DFT results

formula & space group & system & functional & remark & min. optical phonon freq. at Γ (imag. as negative) [cm-1] \\
\hline
trigonal Al$_{3}$BP$_{3}$Sb & P3m1, #156 & at 2 GPa & PET-OMat-S (machine-learned potential) & - & 55.19 \\
ZnAl2SnO6 & P-3m1 & - & MACE-MPA-0+D3(BJ) (machine-learned potential) & - & 61.79 \\
GaPSe4 & P-42c & at 1.5 GPa & PET-OMat-S+D3(BJ) (machine-learned potential) & - & 58.68 \\
cubic MnRuAuAl & F$\bar{4}$3m, #216 & - & PBEsol & - & 139.2 \\
cubic HgNi & Pm$\bar{3}$m, #221 & -2.25% biaxial strain in the (001) plane & HISS & - & 180.4 \\
Ge3PbC4 & Pm & - & GFN1-xTB (tight binding) & - & 37.04 \\
orthorhombic NbHfAl & Imma, #74 & - & PET-OMat-S (machine-learned potential) & doubtful: it relaxed to a cell whose proportions differ from the given one's by over 8% & -95.09 \\
tetragonal ordered Mg$_{0.5}$Hg$_{0.5}$Se & I$\bar{4}$2d, #122 & +2% uniaxial strain along [001], other dimensions held & r2SCAN & - & 29.23 \\